Simulation summary

Calculations on Ag2InBS4 (I-4, #82) (+2% biaxial strain in the (001) plane) with HSE06 yield a theoretical min. direct gap of 2.360 eV.

Experimentally, unstrained SrO (NaCl structure, Fm-3m) has a smallest direct gap of 5.79 eV (2 K, at X). Calculations on rock-salt strontium oxide (Fm-3m, #225) (+1.6% biaxial strain in the (001) plane, other dimensions held) with DD-r²SCANH yield a theoretical min. direct gap of 6.218 eV.

With LDA, we obtain for GeF4 (I-43m) (at 4 GPa) a theoretical min. direct gap of 5.482 eV.

Calculations on cubic Cs2NaAlF6 (Fm-3m, #225) (+1% biaxial strain in the (001) plane) with DD-r²SCANH yield a theoretical min. direct gap of 12.54 eV.

With HSE06+D3(BJ), we obtain for BiSb3STe5 (Pm, #6) a theoretical min. direct gap of 0.523 eV.

Calculations on ammonium bromide (NH4Br) (Imm2, #44) with HSE06 (remark: doubtful: the pseudopotential, basis or grid may have caused an error) yield a theoretical min. direct gap of 7.243 eV.

With r2SCAN, we obtain for CdZnSn2As4 (cadmium zinc tin arsenide) (I-4, #82) (remark: doubtful: the gap is so narrow that the bands may be crossed or inverted) a theoretical min. direct gap of 0.115 eV.

With QSGW, we obtain for MgSc2HfO6 (R-3) a theoretical min. direct gap of 8.187 eV.

Calculations on SrMgSe2 (strontium magnesium selenide) (R3m, #160) (on the lattice of CaMgSe2) with HSE06 yield a theoretical min. direct gap of 3.330 eV.

Calculations on ZrSiC2 (Cm) with CAM-B3LYP yield a theoretical min. direct gap of 4.008 eV.

Calculations on intermetallic Cs4BeBi2 (R-3m, #166) with LAK yield a theoretical min. direct gap of 0.843 eV.

Experiment gives Al0.4Ga0.6Sb (alloy, F-43m) a band gap of 1.16 eV (300 K, cast ingot, p-type 8.6e17 to 2.8e18 cm-3, optical). Calculations on Ga3Al2Sb5 (Imm2) with GW (G₀W₀@r²SCAN) yield a theoretical min. direct gap of 1.474 eV.